{"formula": "Co3 Ni1 O8 Tl1", "sg": "C2/m, monoclinic", "xc": "r2SCAN+U shifted to the HSE06 gap", "long-wavelength refractive index": 2.75, "high-frequency dielectric constant": 7.54, "refractive index at a wavelength of 589 nm": 3.17, "long-wavelength refractive-index anisotropy": 0.406, "optical birefringence at 589 nm": 0.494, "photon energy at which the direct absorption coefficient reaches 1 μm⁻¹ [eV]": 1.60}